DFT results

[DFT (PBE)] L12 Pt3In (Pm-3m): volumetric mass density = 17.51 g/cm^3, E_hull (compound itself excluded from the hull) = -44 meV atom⁻¹, cohesion energy = 5.09 eV/atom, Fermi-level density of states = 0.86 per eV per atom; vs measured: density 18.33 g/cm³ (yixunite)
[r2SCAN+rVV10] rock-salt LaSe (Fm-3m): ΔH_f = -2.27 eV/atom; vs measured: formation enthalpy -405 kJ/mol (cubic, 298 K)